First-principles data

Formula & Space group & Method & Electron density of states mass [m_e] & Effective density of conduction states at 300 K [per cm³] & Distance to the next conduction band [eV] & Hole mass [m_e] & Hole density of states mass [m_e] & Effective density of valence states at 300 K [per cm³] \\
\hline
monoclinic C$_{3}$H$_{14}$N$_{2}$O$_{11}$S$_{2}$U & P2/c, no. 13 & r²SCAN+rVV10 & 44 & 7.4e+21 & 0.00 & 8.2 & 8.2 & 5.9e+20 \\